Mn2FeF6 in P42/mnm, #136; r²SCAN+U; mean vibrational wavenumber of the Mn sublattice: 201 1/cm; mean vibrational wavenumber of the Fe sublattice: 213 1/cm; mean vibrational wavenumber of the F sublattice: 265 1/cm
beta-osmium tetraphosphide; DFT (r2SCAN); mean vibrational wavenumber of the Os sublattice: 164 1/cm; mean vibrational wavenumber of the P sublattice: 367 1/cm
Ba2TmInSe5 in Cmc21; r²SCAN+rVV10; mean vibrational wavenumber of the Ba sublattice: 87 1/cm; mean vibrational wavenumber of the Tm sublattice: 99 1/cm; mean vibrational wavenumber of the In sublattice: 123 1/cm; mean vibrational wavenumber of the Se sublattice: 132 1/cm
Zr6CoGa2 in P-62m; DFT (r2SCAN); mean vibrational wavenumber of the Zr sublattice: 140 1/cm; mean vibrational wavenumber of the Co sublattice: 160 1/cm; mean vibrational wavenumber of the Ga sublattice: 148 1/cm
KEu2I5 in P21/c, #14; r²SCAN+rVV10; mean vibrational wavenumber of the K sublattice: 84 1/cm; mean vibrational wavenumber of the Eu sublattice: 73 1/cm; mean vibrational wavenumber of the I sublattice: 72 1/cm
MoRu7 in P-6m2, #187; DFT (r2SCAN); mean vibrational wavenumber of the Mo sublattice: 192 1/cm; mean vibrational wavenumber of the Ru sublattice: 193 1/cm
Zr5GaSn3 in P63/mcm, #193; DFT (r2SCAN); mean vibrational wavenumber of the Zr sublattice: 157 1/cm; mean vibrational wavenumber of the Ga sublattice: 179 1/cm; mean vibrational wavenumber of the Sn sublattice: 132 1/cm
Cs2Al2Sb2O7 in P-3m1, #164; DFT (r2SCAN); mean vibrational wavenumber of the Cs sublattice: 73 1/cm; mean vibrational wavenumber of the Al sublattice: 478 1/cm; mean vibrational wavenumber of the Sb sublattice: 166 1/cm; mean vibrational wavenumber of the O sublattice: 437 1/cm
BiSb3Te6 in Cm, #8; r²SCAN+rVV10; mean vibrational wavenumber of the Bi sublattice: 68 1/cm; mean vibrational wavenumber of the Sb sublattice: 88 1/cm; mean vibrational wavenumber of the Te sublattice: 89 1/cm
praseodymium pentaphosphide in P21/m, #11; DFT (r2SCAN); centroid of the phonon DOS: 264 1/cm; Debye temp. (from avg. phonon frequency): 507 K; largest phonon band gap: 76 1/cm; ZPVE: 49.1 meV atom⁻¹; specific isochoric heat capacity cv at T = 298 K: 0.431 J/(g K)
Fe2Si in P-3m1; DFT (r2SCAN); mean vibrational wavenumber of the Fe sublattice: 257 1/cm; mean vibrational wavenumber of the Si sublattice: 326 1/cm
Mg2TaMoO6 in R3; r²SCAN+U; mean vibrational wavenumber of the Mg sublattice: 318 1/cm; mean vibrational wavenumber of the Ta sublattice: 178 1/cm; mean vibrational wavenumber of the Mo sublattice: 232 1/cm; mean vibrational wavenumber of the O sublattice: 452 1/cm